DFT results

HSE predicts that the (110) surface of Ir3PtAl4 (space group P4/mmm) (4.1 Å film) (remark: doubtful: it includes the strain energy of another functional's geometry) has a surface formation energy of 2.35 J m⁻². r²SCAN gives Sn6S5 (space group C2/m, No. 12) a unit cell dimension a of 7.062 Å, a lattice constant b of 12.85 Å, a unit-cell edge length c of 6.587 Å, a density ρ of 5.243 g cm⁻³, a mean nearest-neighbor separation of 2.663 Å and a lattice parameter β (conventional cell) of 112.4 °. PET-OMAD-S (machine-learned potential) gives Y5Ru4Ga (space group P4/mmm, No. 123) a compression modulus of 98 GPa. r²SCAN gives CdHgZnTe3(11-20) (space group P3m1, No. 156) (thickness t = 4.5 Å) a mean nearest-neighbor separation of 2.672 Å, a z_max − z_min of the slab's atomic positions of 2.967 Å and a shortest interatomic contact of 2.572 Å. HSE gives a neutral N monovacancy (site 1 of 3) in Hf6CN5 (space group R-3, No. 148) (48 atoms per supercell, pure elements as reference) (remark: doubtful: it includes the strain energy of another functional's geometry) a ΔEf of 3.06 eV. HSE gives PbCuF4 (space group C2/m, No. 12) a maximum atom-resolved spin moment of 0.797 μ_B. r²SCAN+rVV10 gives Ag2TcI6 (space group R-3, No. 148) a D(E) averaged from about 0.2 eV below to about 0.2 eV above EF of 1.003 states/eV per atom. r²SCAN gives Cd2Ge2PBi3 (space group C2, No. 5) a D(E) averaged from about 0.4 eV below to about 0.4 eV above EF of 0.100 states/eV per atom.